DFT results

At the binary-encounter-Bethe (BEB) theory on Hartree-Fock orbitals with an ωB97M-V threshold level, gaseous pyrimidine shows a peak total electron-impact ionization cross section of 10.9 Å².